First-principles data

crystal & system & method & remark & result \\
\hline
otherwise clean Si0.5Ge0.5(001)-2×1, strained to the lattice of Si (−2.0%) & reaction H* + H* → H2(g) (recombinative desorption) at the two atoms of one dimer (Ge-H and Ge-H), 2.36 nm² cell & transition-state theory on rev-vdW-DF2//r²SCAN+rVV10 & r2SCAN+rVV10 missed its lab check on barriers; a higher saddle may lie on the way; one random arrangement of the alloy; other bonds change too; the surface rearranged as it relaxed & log k (base 10, s⁻¹), 400 °C 1.2; log k (base 10, s⁻¹), 600 °C 4.1; log k (base 10, s⁻¹), 800 °C 5.9; log k (base 10, s⁻¹), 1000 °C 7.1 \\
hydroxylated alpha-Al$_{2}$O$_{3}$ (0001) surface with 15.3 bridging OH groups per square nanometre & reaction OH* + aniline → NHPh* + H2O (surface group's replacement), 1.37 nm² surface cell & transition-state theory on rev-vdW-DF2//r²SCAN+rVV10 & not checked against measurements; a higher saddle may lie on the way; a lower path may exist; the product isn't quite the equation's; the products lie above the transition state & log10 k$_{ads}$→TS (k in s⁻¹) at 100 °C -20.3; log10 k$_{ads}$→TS (k in s⁻¹) at 200 °C -13.2; log10 k$_{ads}$→TS (k in s⁻¹) at 300 °C -8.6; log10 k$_{ads}$→TS (k in s⁻¹) at 400 °C -5.3 \\
hydroxylated α-cristobalite SiO$_{2}$(101) with 4.9 single silanols per nm² & reaction O-MoCl4* + BEt3 → O-MoEtCl3* + BEt2Cl (ligand swap with a co-reactant; following O-H* + MoCl5 → O-MoCl4* + HCl; the grafted Mo is bonded to one O of the surface), 1.63 nm² surface cell & transition-state theory on HSE06-D3(BJ)//r²SCAN+rVV10 with a ωB97M-V cluster correction & not checked against measurements & log10 k$_{ads}$→TS (k in s⁻¹) at 100 °C -0.2; log10 k$_{ads}$→TS (k in s⁻¹) at 200 °C 2.1; log10 k$_{ads}$→TS (k in s⁻¹) at 300 °C 3.6; log10 k$_{ads}$→TS (k in s⁻¹) at 400 °C 4.6 \\
beta-Si$_{3}$N$_{4}$ (0001) surface, 6.0 NH$_{2}$/nm² + 6.0 NH/nm² & reaction Ru(dmbd)(CO)3 → Ru(dmbd)(CO)2* + CO (neutral ligand's displacement; dmbd = 2,3-dimethylbutadiene), 1.50 nm² surface cell & transition-state theory on rev-vdW-DF2//r²SCAN+rVV10 & not checked against measurements & log10 k$_{ads}$→TS (k in s⁻¹) at 100 °C -8.6; log10 k$_{ads}$→TS (k in s⁻¹) at 200 °C -4.1; log10 k$_{ads}$→TS (k in s⁻¹) at 300 °C -1.2; log10 k$_{ads}$→TS (k in s⁻¹) at 400 °C 0.9 \\
(110) face of silicon capped with hydrogen atoms & reaction SiHCl(g) + H* → SiH2Cl* (insertion in a surface bond) at a surface Si atom, 1.25 nm² surface cell & transition-state theory on ωB97M-V//r²SCAN+rVV10 with a CCSD(T) cluster correction & not checked against measurements & log10 k$_{ads}$→TS (k in s⁻¹) at 800 °C 11.5; log10 k$_{ads}$→TS (k in s⁻¹) at 1000 °C 11.6 \\
otherwise clean AlN(10-10) & reaction H* + H* → H2(g) (recombinative desorption) at two bonded surface atoms (Al-H and N-H), 1.23 nm² cell & transition-state theory on ωB97M-V//r²SCAN+rVV10 & r2SCAN+rVV10 missed its lab check on barriers & log k (base 10, s⁻¹), 1100 °C 6.0; log k (base 10, s⁻¹), 1350 °C 7.1; log k (base 10, s⁻¹), 1600 °C 8.0 \\
Ge(111) surface with each topmost Ge atom bonded to one H atom & etch step (*Ge)3GeF + HF(g) + H2O(g) → (*Ge)2GeF2 + *GeH + H2O(g) (HF breaking the Ge-Ge back bond, with H2O as the proton's relay), 1.25 nm² surface cell & transition-state theory on HSE06-D3(BJ)//r²SCAN+rVV10 with a ωB97M-V cluster correction & r2SCAN+rVV10 missed its lab check on barriers & log10 of the elementary-step rate constant in s⁻¹ from the adsorbed state at T = 25 °C -30.6; log10 of the elementary-step rate constant in s⁻¹ from the adsorbed state at T = 250 °C -12.7; log10 of the elementary-step rate constant in s⁻¹ from the adsorbed state at T = 600 °C -3.1 \\
4H-SiC(000-1) with bilayer-height steps and H termination away from the reaction site & reaction B(CH3)3(g) → B(CH3)2* + CH3* (dissociative adsorption) at two neighbouring atoms of a step's edge (bare Si and bare Si), 2.62 nm² surface cell & transition-state theory on rev-vdW-DF2//r²SCAN+rVV10 & r2SCAN+rVV10 missed its lab check on barriers; a spin crossing wasn't calculated & log10 k$_{ads}$→TS (k in s⁻¹) at 1100 °C 12.1; log10 k$_{ads}$→TS (k in s⁻¹) at 1350 °C 12.3; log10 k$_{ads}$→TS (k in s⁻¹) at 1600 °C 12.4 \\
hydroxylated (001) surface of monoclinic HfO$_{2}$, bearing 7.6 bridging OH groups per square nanometre & reaction O-H* + ZrCp(NMe2)3 → O-Zr(C5H5)(NMe2)2* + HNMe2 (first ligand exchange), 1.06 nm² surface cell & transition-state theory on HSE06-D3(BJ)//r²SCAN+rVV10 & r2SCAN+rVV10 missed its lab check on barriers; a lower path may exist; crowded by its periodic images & log10 k$_{ads}$→TS (k in s⁻¹) at 100 °C 10.3; log10 k$_{ads}$→TS (k in s⁻¹) at 200 °C 10.9; log10 k$_{ads}$→TS (k in s⁻¹) at 300 °C 11.3; log10 k$_{ads}$→TS (k in s⁻¹) at 400 °C 11.6 \\
TiN(111), with a full layer of NH in the places of the next N & reaction N-H* + MoO2Cl2 → N-MoO2Cl* + HCl (first ligand exchange), 0.93 nm² surface cell & transition-state theory on rev-vdW-DF2//r²SCAN+rVV10 & r2SCAN+rVV10 missed its lab check on barriers; a lower path may exist; other bonds change too; the path was followed in a higher electronic state & log10 k$_{ads}$→TS (k in s⁻¹) at 400 °C 3.8 \\
clean Si(001)-2×1, strained by −1.5% in its plane & reaction N (adatom) + Si (top layer) → N (top layer) + Si (adatom) (an adatom's exchange into the top layer), 2.29 nm² cell & transition-state theory on HSE06-D3(BJ)//r²SCAN+rVV10 & not checked against measurements & log k (base 10, s⁻¹), 400 °C 5.4; log k (base 10, s⁻¹), 600 °C 7.2; log k (base 10, s⁻¹), 800 °C 8.3; log k (base 10, s⁻¹), 1000 °C 9.1 \\
NiAl(110) bearing 1.1 Br per nm² on the terrace & etch step *NiBr + *Br → NiBr2(g) (the Ni is an adatom, and takes Br from the terrace), 0.92 nm² surface cell & transition-state theory on RPBE//r²SCAN+rVV10 & not checked against measurements; the products lie above the transition state & base-10 logarithm of the rate constant over the barrier, in s⁻¹, at 25 °C 11.4; base-10 logarithm of the rate constant over the barrier, in s⁻¹, at 250 °C 11.9; base-10 logarithm of the rate constant over the barrier, in s⁻¹, at 600 °C 12.2 \\